Crystal, Symmetry, Case, Method, Calculated largest E_g near the Fermi energy [eV], Calculated HOMO-LUMO gap [eV]
MgHg3Zn2S6, Cm, "Sb substituting for Zn (site 1 of 2), 1 in 6", DFT (PBEsol), 0.808, 0.000